Computed values

formula	symmetry	system	functional	result
Ta₆Mn₄CoPd	No. 139	-	PBEsol+DMFT	largest long-lived d-shell local moment in the paramagnetic state 0.900 μB; largest instantaneous d-shell magnetic moment 1.777 μB; quasiparticle mass enhancement 1.735
MgCr₂O₅	No. 63	lattice fixed to that of MgV₂O₅	PBEsol+DMFT	largest long-lived d-shell local moment in the paramagnetic state 1.887 μB; largest instantaneous d-shell magnetic moment 2.322 μB
V₂O	No. 164	-	PBEsol+DMFT	largest long-lived d-shell local moment in the paramagnetic state 0.316 μB; largest instantaneous d-shell magnetic moment 1.867 μB; quasiparticle mass enhancement 1.488
Mg₂CoZn₂Cu	No. 12	-	PBEsol+DMFT	largest long-lived d-shell local moment in the paramagnetic state 0.221 μB; largest instantaneous d-shell magnetic moment 1.330 μB; quasiparticle mass enhancement 1.274
Zr₄CoPd	No. 123	lattice fixed to that of Ti₄CoPd	PBEsol+DMFT	largest long-lived d-shell local moment in the paramagnetic state 0.249 μB; largest instantaneous d-shell magnetic moment 1.417 μB; quasiparticle mass enhancement 1.134
CuSiSO₂	No. 26	external pressure of 4 GPa	PBEsol+DMFT	largest long-lived d-shell local moment in the paramagnetic state 0.048 μB; largest instantaneous d-shell magnetic moment 0.407 μB; quasiparticle mass enhancement 1.026
Ir₂RhZn	No. 119	-	PBEsol+DMFT	largest long-lived d-shell local moment in the paramagnetic state 0.025 μB; largest instantaneous d-shell magnetic moment 1.218 μB; quasiparticle mass enhancement 1.047
CaPd₂AsP₃	No. 44	-	PBEsol+DMFT	largest long-lived d-shell local moment in the paramagnetic state 0.009 μB; largest instantaneous d-shell magnetic moment 0.710 μB; quasiparticle mass enhancement 1.015
ZrTiTa₂Si₂	No. 99	-	PBEsol+DMFT	largest long-lived d-shell local moment in the paramagnetic state 0.108 μB; largest instantaneous d-shell magnetic moment 1.621 μB; quasiparticle mass enhancement 1.067
Cd₄Co	No. 87	-	PBEsol+DMFT	largest long-lived d-shell local moment in the paramagnetic state 0.425 μB; largest instantaneous d-shell magnetic moment 1.377 μB; quasiparticle mass enhancement 1.681
RhBr3	C2/m	-	PBEsol+DMFT	largest long-lived d-shell local moment in the paramagnetic state 0.025 μB; largest instantaneous d-shell magnetic moment 1.133 μB
MgSc3Fe2	P4/mmm	-	PBEsol+DMFT	largest long-lived d-shell local moment in the paramagnetic state 0.429 μB; largest instantaneous d-shell magnetic moment 1.727 μB; quasiparticle mass enhancement 1.356
Mo3P	Pm-3n	on the lattice of V3P	PBEsol+DMFT	largest long-lived d-shell local moment in the paramagnetic state 0.000 μB; largest instantaneous d-shell magnetic moment 1.710 μB; quasiparticle mass enhancement 1.074
HfNbCSb	No. 186	-	PBEsol+DMFT	largest long-lived d-shell local moment in the paramagnetic state 0.086 μB; largest instantaneous d-shell magnetic moment 1.702 μB; quasiparticle mass enhancement 1.042
VTiMo₂Te₈	No. 25	-	PBEsol+DMFT	largest long-lived d-shell local moment in the paramagnetic state 0.594 μB; largest instantaneous d-shell magnetic moment 1.980 μB; quasiparticle mass enhancement 1.324
Mn₃FeAu₂C₂	No. 6	-	PBEsol+DMFT	largest long-lived d-shell local moment in the paramagnetic state 2.575 μB; largest instantaneous d-shell magnetic moment 2.987 μB
NiTaP₂	No. 194	-	PBEsol+DMFT	largest long-lived d-shell local moment in the paramagnetic state 0.020 μB; largest instantaneous d-shell magnetic moment 1.020 μB; quasiparticle mass enhancement 1.082
Ir2Cu2Rh	C2/m	-	PBEsol+DMFT	largest long-lived d-shell local moment in the paramagnetic state 0.146 μB; largest instantaneous d-shell magnetic moment 1.238 μB; quasiparticle mass enhancement 1.098
titanium dioxide	No. 33	lattice fixed to that of GeO₂	PBEsol+DMFT	largest long-lived d-shell local moment in the paramagnetic state 0.000 μB; largest instantaneous d-shell magnetic moment 1.205 μB
BaNi₂SbAs	No. 107	-	PBEsol+DMFT	largest long-lived d-shell local moment in the paramagnetic state 0.072 μB; largest instantaneous d-shell magnetic moment 0.975 μB; quasiparticle mass enhancement 1.262
TiIrPtNi	No. 47	-	PBEsol+DMFT	largest long-lived d-shell local moment in the paramagnetic state 0.184 μB; largest instantaneous d-shell magnetic moment 1.565 μB; quasiparticle mass enhancement 1.334
Rb2CrBr4	I4/mmm	-	PBEsol+DMFT	largest long-lived d-shell local moment in the paramagnetic state 3.970 μB; largest instantaneous d-shell magnetic moment 4.038 μB
Sc₃RuPt₂	No. 123	-	PBEsol+DMFT	largest long-lived d-shell local moment in the paramagnetic state 0.034 μB; largest instantaneous d-shell magnetic moment 1.433 μB; quasiparticle mass enhancement 1.015
MgRuIrSn	No. 216	-	PBEsol+DMFT	largest long-lived d-shell local moment in the paramagnetic state 0.061 μB; largest instantaneous d-shell magnetic moment 1.360 μB; quasiparticle mass enhancement 1.113
W₃Fe₅	No. 123	external pressure of 4.5 GPa	PBEsol+DMFT	largest long-lived d-shell local moment in the paramagnetic state 1.456 μB; largest instantaneous d-shell magnetic moment 2.142 μB
ZrRuAu2	P4/mmm	-	PBEsol+DMFT	largest long-lived d-shell local moment in the paramagnetic state 0.032 μB; largest instantaneous d-shell magnetic moment 1.470 μB; quasiparticle mass enhancement 1.024
Heusler TiCo₂Ge	-	-	PBEsol+DMFT	largest long-lived d-shell local moment in the paramagnetic state 0.498 μB; largest instantaneous d-shell magnetic moment 1.436 μB; quasiparticle mass enhancement 1.903
PdPtNi₂	No. 123	lattice fixed to that of FePtNi₂	PBEsol+DMFT	largest long-lived d-shell local moment in the paramagnetic state 0.354 μB; largest instantaneous d-shell magnetic moment 1.048 μB; quasiparticle mass enhancement 1.843
Co₂Ni₂GaHg₃	No. 69	-	PBEsol+DMFT	largest long-lived d-shell local moment in the paramagnetic state 0.593 μB; largest instantaneous d-shell magnetic moment 1.494 μB; quasiparticle mass enhancement 1.899
AuPdAgIn	No. 47	-	PBEsol+DMFT	largest long-lived d-shell local moment in the paramagnetic state 0.015 μB; largest instantaneous d-shell magnetic moment 0.628 μB; quasiparticle mass enhancement 1.008
MnCo2Al	Fm-3m	+2.4% biaxial strain in the (111) plane	PBEsol+DMFT	largest long-lived d-shell local moment in the paramagnetic state 3.317 μB; largest instantaneous d-shell magnetic moment 3.526 μB
lanthanum nickel borocarbide	No. 139	-	PBEsol+DMFT	largest long-lived d-shell local moment in the paramagnetic state 0.066 μB; largest instantaneous d-shell magnetic moment 1.029 μB; quasiparticle mass enhancement 1.192